At the DFT-HSE06 level, triclinic Zn4Sn3GeN8 (P1, #1) shows a cell length a of 5.390 Å, a lattice parameter b of 5.749 Å, a c-axis lattice parameter of 6.670 Å, a density of 6.446 g/cc, a mean nearest-neighbor separation of 1.987 Å and a smallest first-neighbour distance of germanium of 1.869 Å.
According to DFT-r2SCAN, tetragonal Ga4SiO4 (I-4, #82) has a low-frequency dielectric constant of 9.4.
At the DFT-HSE06 level, cubic Ru2AlSi (Fm-3m, #225) ([110] axis strained uniaxially by +0.5%) shows a calculated energy band gap of 0.00 eV.
At the DFT-r2SCAN level, rhombohedral Cd5S3SeTe (R3m, #160) shows an average volume per atom of 27.9 A^3/atom.
At the DFT-r2SCAN level, orthorhombic Cu2SiSe3 (Imm2, #44) (at 1 gigapascals) shows a cell length a of 3.869 Å, a lattice parameter b of 11.50 Å, a c-axis lattice parameter of 5.511 Å, a density of 5.310 g/cc, a mean nearest-neighbor separation of 2.318 Å and a smallest first-neighbour distance of silicon of 2.253 Å. Experiment gives Cu2SiSe3 (β, monoclinic, Cc) at ambient pressure a density of 5.237 g/cm³ (X-ray density).
According to DFT-r2SCAN, monoclinic SnTaNbO6 (Cm, #8) ((001)-plane biaxial strain: +1%, cell clamped out of plane) has a lowest ω_opt(Γ) (< 0 if imaginary) of -74.51 cm⁻¹.
According to r2SCAN+D3(BJ)-ATM, tetragonal In2GaAl2As5 (I-4m2, #119) (lattice fixed to that of In2GaAl2P5) has a ⟨ε_∞⟩ of 9.454 and a n_∞ (orientational average) of 3.075.
At the BLYP+U level, tetragonal LuRu2P2 (I4/mmm, #139) shows an average volume per atom of 16.2 A^3/atom.
At the SevenNet-0 (machine-learned potential) level, Li2Ga2Se3S (C2) shows a bulk modulus of 33 GPa.
According to PBEsol+DMFT, rhombohedral Mn3Ag3O4 (R-3m, #166) (remark: not the ground state) has a largest local d moment surviving at long times in the paramagnet of 4.642 Bohr magnetons and a largest instantaneous d-electron local moment of 4.682 Bohr magnetons.
At the DFT-PBEsol level, monoclinic Y4Zr2CN5 (C2/m, #12) shows a bulk modulus of 191 GPa.
According to DFT-PBEsol, orthorhombic Ca2RhAgGa (Imm2, #44) (lattice fixed to that of Ca2RhCuGa) has a DOS near E_F (about ±0.2 eV) of 0.475 states/eV per atom.